fluorinated monoclinic ZrO₂(1̄11) surface with 18.0 F atoms per nm², recoil ejection of F from the surface, F knocked outward at 0° to the surface normal, no atom higher, 1 F-Zr bond to the substrate, 1.33 nm² supercell at 0 K | r2SCAN molecular dynamics (remark: not checked against measurements) | threshold recoil energy: 7.08 eV | ratio of the threshold recoil energy Tth to the fixed-atom removal energy E_rem: 1.07
amorphous HfO₂ with 6.7 OH groups/nm², Zr atom (in C6H18N3Zr; bonded to 3 N, and to 3 O of the surface) of the adsorbed product of the step O-H* + Zr(NMe2)4 → O-Zr(NMe2)3* + HNMe2, coverage = 0.84/nm2 | HSE06 ΔSCF on r2SCAN+rVV10 geometries (remark: its lab check passed, but had no case like this; one small patch, and a learned potential made the glass; its calibration, in a metal, may not carry over; the product may have lower forms; less sure for a transition metal in a compound) | Zr 3d5/2 BE (vs. E_vac of the adsorbate-free surface, one-point calibration to experiment): 184.93 eV